Si₂Cl₆ adsorbed on the hydroxylated monoclinic HfO₂ (1̄11) surface (2.3 terminal OH/nm² and 2.3 bridging OH/nm²), coverage 0.76 per nm², reacted: split into Si2Cl5 (on Hf and O) and Cl (on Hf), 1 Si-Cl bond opened by RPBE-D3//r2SCAN+rVV10 (remark: not checked against measurements; other products may be lower) => adsorption energy of the reacted state relative to the gas-phase molecule (negative if exothermic) -2.03 eV
SiCl₄ on Ge(100)(2×1) with a single SH and a single H on each dimer, the SH groups aligned on one side of the row, coverage 0.78 per nm², intact by RPBE-D3//r2SCAN+rVV10 (remark: not checked against measurements) => electronic adsorption energy ΔE_ads, exothermic negative -0.32 eV
amorphous SiOₓ with x = 1.5 (modelled as Si44O66), reaction Si-Si + H2O → Si-OH + H-Si of one molecule with one Si-Si bond, at one 2.41 Å bond picked for a low transition state, with the attacked Si bonded to 2 O and 2 Si, and the leaving Si to 4 Si at angles of 97°, 118° and 121° to the bond by rev-vdW-DF2 on r2SCAN+rVV10 geometries (remark: not checked against measurements; the glass is a bond-switching model) => relative energy ΔE of the reactant complex (free gas + empty glass = 0) 0.06 eV
amorphous SiO₂ network averaging 1/6 OH group per Si atom (model stoichiometry Si₃₆O₇₅H₆), one N2 molecule, at one cell's bottleneck, centred 2.33 Å from the nearest atom of the undisturbed glass, closest contact N to O 2.66 Å, at the transition state by r2SCAN+rVV10 (remark: the glass is a bond-switching model) => QTAIM charge of the molecule -0.02 e, internuclear distance of the molecule's bond 1.113 angstrom, max. atomic displ. (host atoms) 0.31 angstrom, strain energy stored in the glass 0.16 eV
a-SiO₂ slab with 4.1 surface OH per nm², reaction O-[C2H6ClSi]* + Ru(EtCp)2 → O-Ru(EtCp)* + [C2H6ClSi]EtCp (Ru(EtCp)2 = bis(ethylcyclopentadienyl)ruthenium) at a full inhibitor layer of dichlorodimethylsilane (bound by SiMe2Cl2 + H* → SiC2H6Cl* + HCl; 2.8 per nm²), 1.45 nm² cell, gas at 10 Pa by transition-state theory on HSE06-D3(BJ)//r2SCAN+rVV10 (remark: not checked against measurements; from a constrained structure, not a true saddle; one patch of a glass that a learned potential made; the final products' energy is unknown; the slab has a lower form; with estimated vibrations) => log10(net TOF / s⁻¹) at 150 °C, without competing reactions -58.1, log10(net TOF / s⁻¹) at 250 °C, without competing reactions -47.7, log10(net TOF / s⁻¹) at 350 °C, without competing reactions -40.5
clean Pt(111), reaction MoO2Cl2 → MoO2Cl* + Cl* at a full inhibitor layer of acetylacetone (enol) (bound by Hacac → C5H7O2* + ½ H2; 2.4 per nm²), less one molecule per cell,, 1.67 nm² cell by optB88-vdW//r2SCAN+rVV10 (remark: not checked against measurements) => energy of the transition state with respect to the separated reactants -1.51 eV, activation barrier relative to the adsorbed state 0.09 eV, TS energy on the inhibited surface relative to that on the uninhibited surface, each at its best site -0.40 eV, reaction energy to the adsorbed products, relative to the separated reactants -1.61 eV
free-standing graphene with a six-atom hole (one ring) whose 6 rim atoms are replaced by O, in a periodic sheet of 66 atoms by r2SCAN+rVV10 => net spin moment 0.00 μB, radius of the widest straight channel through the sheet (to the nuclei) 2.82 Å, out-of-plane buckling 0.00 Å, largest displacement of an atom as the defect relaxes 0.04 Å
an O dangling bond (backed by three Hf) near the interface of amorphous HfO2 on monolayer MoS2, 1.5 Å into the amorphous HfO2 from interface 2 by TASK (remark: one site in one model; shallow levels aren't counted; the defect moves or rebonds away from this site) => stable charge state with the Fermi level at the VBM of monolayer MoS₂ 1 e, charge state with the lowest formation energy for E_F at the CBM of ML MoS₂ -1 e